First-principles data

Hf5Si4 (space group P-31m, no. 162), neutral O(i), 54-atom cell, Si-rich; TPSS (remark: doubtful: it includes the strain energy of another functional's geometry); formation energy E_f: -2.36 eV
Ta4NbMo2C7 (space group Cm, no. 8), neutral V(C) (next to 1 Mo, 2 Nb and 3 Ta), 42-atom cell; rev-vdW-DF2; density of electronic states g(E) within roughly 0.4 eV on either side of the Fermi level: 0.400 states/eV per atom
ScAlN2 (space group P2/m, no. 10), neutral V(N) (site 2 of 4), 48-atom cell; r2SCAN; average outward movement of the atoms coordinating the defect site: 0.070 Å; greatest distance moved by any host atom: 0.113 Å
ferroelectric LiNbO3 (space group R3c, no. 161), Se(Nb), 1 in 8; LDA (remark: doubtful: it includes the strain energy of another functional's geometry); substitutional energy: 8.45 eV
In3Ga3N2As4 (space group Cm, no. 8), O(N), 1 in 6; PBEsol; calculated gap between the highest occupied and lowest unoccupied levels: 0.000 eV
La3ZnO6 (space group Cmc2_1, no. 36), Al(Zn), 1 in 4; PBEsol; substitutional energy: -5.61 eV
Nb2WAlC2 (space group P6_3mc, no. 186), In(Al), 1 in 8; r2SCAN; lattice parameter a: 3.085 Å; lattice parameter c: 19.11 Å; average of the 12 shortest interatomic distances from the doping site: 2.998 Å; lattice volume change on a per-atom basis: 0.772 %
MgZn2NiO4 (space group Cmmm, no. 65); rigid-ion Morse (force field); incompressibility: 185 GPa
CsNaPH (space group P3m1, no. 156); AM05 (remark: doubtful: it includes the strain energy of another functional's geometry); E_f: -0.40 eV/atom
PbB2Se4 (space group I422, no. 97), (100) slab, 11.1 Å film; HSE06; calculated E_g (direct): 2.351 eV
HfGe (space group Fm-3m, no. 225), (001) slab, 21.5 Å film; optB88-vdW; work function Φ: 4.54 eV
TaNbMo2 (space group Cmm2), (010) surface, 11.4 Å film; r²SCAN+SOC; density of electronic states g(E) within roughly 0.2 eV on either side of the Fermi level: 0.781 states/eV per atom
Pt4Cu3 (space group I4/mmm); PBEsol; density of electronic states g(E) within roughly 0.2 eV on either side of the Fermi level: 1.047 states/eV per atom; G_H: 75.56 GPa; polycrystalline Young's modulus (Hill): 204.6 GPa; C11: 371.2 GPa; C12: 154.5 GPa; C13: 202.7 GPa
RbAlS2 (space group Ama2, no. 40); SevenNet-0+D3(BJ) (machine-learned potential); mean atomic volume: 30.5 Å^3/atom
NiCuS4 (space group C2/c, no. 15); LDA (remark: doubtful: it includes the strain energy of another functional's geometry); E_f: -0.28 eV/atom
Ca2MgPd3Sb4 (space group P-4m2, no. 115), neutral Ca(i), 30-atom cell; r2SCAN; greatest distance moved by any host atom: 1.992 Å